BaF$_{2}$(111) facet, reaction Ba* + 2 F* + SiI4(g) → Ba vacancy + BaFI(g) + SiFI3(g) at a top Ba atom (originally bonded to 7 F), 1.48 nm² surface cell by RPBE//r²SCAN+rVV10 (remark: r2SCAN+rVV10 missed its lab check on which materials etch) → energy of the overall reaction per atom removed 3.47 eV
LaF$_{3}$ bulk [P-3c1], etch reaction LaF3(s) + 2 iPrOH(g) → LaF(OiPr)2(g) + 2 HF(g) by RPBE//r²SCAN+rVV10 (remark: only r2SCAN+rVV10 has a lab check's verdict) → energy of the overall reaction per atom removed 3.78 eV
fluorinated wurtzite ZnO(10-10), with 11.9 F per nm², reaction Zn* + 2 F* + Sn(acac)2(g) → Zn vacancy + ZnF(acac)(g) + SnF(acac)(g) at a top Zn atom (originally bonded to 4 F and 1 O), 1.34 nm² cell by HSE06-D3(BJ)//r²SCAN+rVV10 (remark: r2SCAN+rVV10 missed its lab check on which materials etch; the surface is metastable, as it has a lower form) → energy of the overall reaction per atom removed 1.81 eV
amorphous HfO$_{2}$ with 6.7×10¹⁴ F atoms/cm², reaction Hf* + 4 F* + 3 HNMe2(g) → Hf vacancy + HfF(NMe2)3(g) + 3 HF(g) at a top Hf atom (originally bonded to 5 F and 1 O), 1.19 nm² surface cell by ωB97M-V//r²SCAN+rVV10 (remark: r2SCAN+rVV10 missed its lab check on which materials etch; one patch of a glass that a learned potential made; the surface is metastable, as it has a lower form) → energy of the overall reaction per atom removed 7.92 eV
HfF4(100) with one added HfF4 unit, reaction Hf* + 4 F* + 3 Hacac(g) → HfF(acac)3(g) + 3 HF(g) at the added Hf atom (originally bonded to 6 F), 1.52 nm² cell by rev-vdW-DF2//r²SCAN+rVV10 (remark: r2SCAN+rVV10 missed its lab check on which materials etch) → energy of the overall reaction per atom removed 1.40 eV
Ir bulk crystal [Fm-3m], etch reaction Ir(s) + 2 HCl(g) + 3 CO(g) → IrCl2(CO)3(g) + H2(g) by rev-vdW-DF2//r²SCAN+rVV10 (remark: only r2SCAN+rVV10 has a lab check's verdict) → energy of the overall reaction per atom removed -1.33 eV
fivefold-coordinated site on GaF$_{3}$(01$\bar{1}$2), reaction Ga* + 3 F* + SiI4(g) → Ga vacancy + GaF2I(g) + SiFI3(g) at a top Ga atom (originally bonded to 5 F), 2.01 nm² surface cell by RPBE//r²SCAN+rVV10 (remark: r2SCAN+rVV10 missed its lab check on which materials etch) → energy of the overall reaction per atom removed 1.16 eV
fluorinated α-Al$_{2}$O$_{3}$(0001) with 10.2 F/nm², reaction Al* + 3 F* + 2 CH4(g) → Al vacancy + AlF(CH3)2(g) + 2 HF(g) at a top Al atom (originally bonded to 3 F and 3 O), reconstructed surface, 1.37 nm² cell by rev-vdW-DF2//r²SCAN+rVV10 (remark: r2SCAN+rVV10 missed its lab check on which materials etch; the starting site has a lower form; the surface has many rebuilt forms, and lower ones may exist) → energy of the overall reaction per atom removed 7.66 eV
InF$_{3}$(01$\bar{1}$2) facet, reaction In* + 3 F* + 2 CO(g) → In vacancy + InF3(CO)2(g) at a top In atom (originally bonded to 6 F), 1.17 nm² surface cell by RPBE//r²SCAN+rVV10 (remark: not checked against measurements) → energy of the overall reaction per atom removed 2.81 eV
HfF$_{4}$(100) plus one HfF$_{4}$ unit, reaction Hf* + 4 F* + 2 SiBr4(g) → HfF2Br2(g) + 2 SiFBr3(g) at the added Hf atom (originally bonded to 6 F), 1.52 nm² surface cell by rev-vdW-DF2//r²SCAN+rVV10 (remark: r2SCAN+rVV10 missed its lab check on which materials etch) → energy of the overall reaction per atom removed 0.86 eV
CuCl$_{2}$ bulk [C2/m], etch reaction CuCl2(s) + PMe3(g) → CuCl2(PMe3)(g) by RPBE//r²SCAN+rVV10 (remark: only r2SCAN+rVV10 has a lab check's verdict) → energy of the overall reaction per atom removed -0.82 eV
MgF$_{2}$(110) facet, reaction Mg* + 2 F* + HI(g) → Mg vacancy + MgFI(g) + HF(g) at a top Mg atom (originally bonded to 5 F), 1.58 nm² surface cell by r²SCAN+rVV10 (remark: this method missed its lab check on which materials etch) → energy of the overall reaction per atom removed 5.92 eV